Computed values

CaMn₂Sb₂ (space group P3̄m1, trigonal) by r2SCAN+rVV10 → electron density of states mass 2.7 m_e, effective density of conduction states at 300 K 1.1e+20 per cm³, distance to the next conduction band of its spin 0.65 eV, hole mass 0.41 m_e, hole density of states mass 0.78 m_e, effective density of valence states at 300 K 1.7e+19 per cm³
Sr₂VS₄ (space group P2₁/m, monoclinic) by r2SCAN+rVV10 → electron density of states mass 11 m_e, effective density of conduction states at 300 K 8.9e+20 per cm³, distance to the next conduction band of its spin 0.01 eV, hole mass 3.2 m_e, hole density of states mass 4.4 m_e, effective density of valence states at 300 K 2.3e+20 per cm³
Y₂MgIrO₆ (space group R3, rhombohedral) by r²SCAN → electron density of states mass 9.2 m_e, effective density of conduction states at 300 K 7e+20 per cm³, distance to the next conduction band of its spin 2.64 eV, hole mass 3.9 m_e, hole density of states mass 3.6 m_e, effective density of valence states at 300 K 1.7e+20 per cm³
LuWO₄ (space group I4₁/a, tetragonal) by r2SCAN+U → electron density of states mass 7.2 m_e, effective density of conduction states at 300 K 4.9e+20 per cm³, distance to the next conduction band of its spin 0.00 eV, hole mass 3.1 m_e, hole density of states mass 3.9 m_e, effective density of valence states at 300 K 1.9e+20 per cm³
TlPaF₆ (space group R3̄m, rhombohedral) by r²SCAN → electron density of states mass 37 m_e, effective density of conduction states at 300 K 5.7e+21 per cm³, distance to the next conduction band 0.53 eV, hole mass 0.98 m_e, hole density of states mass 1.0 m_e, effective density of valence states at 300 K 2.5e+19 per cm³
V₅O₁₂ (space group C2, monoclinic) by r2SCAN+U → electron density of states mass 5.3 m_e, effective density of conduction states at 300 K 3.1e+20 per cm³, distance to the next conduction band of its spin 0.01 eV, distance to the conduction bottom of the other spin 0.05 eV, hole mass 6.4 m_e, hole density of states mass 8.1 m_e
Sr2La3PaN6 (space group C2/m) by r²SCAN → electron density of states mass 1.2 m_e, effective density of conduction states at 300 K 3.5e+19 per cm³, distance to the next conduction band 0.66 eV, hole mass 1.1 m_e, hole density of states mass 3.0 m_e, effective density of valence states at 300 K 1.3e+20 per cm³
C₂₄H₁₆CuF₆O₄ (space group P1̄, triclinic) by r2SCAN+rVV10 → electron density of states mass 16 m_e, effective density of conduction states at 300 K 1.7e+21 per cm³, distance to the next conduction band of its spin 0.39 eV, distance to the conduction bottom of the other spin 0.34 eV, hole mass 37 m_e, hole density of states mass 7.2 m_e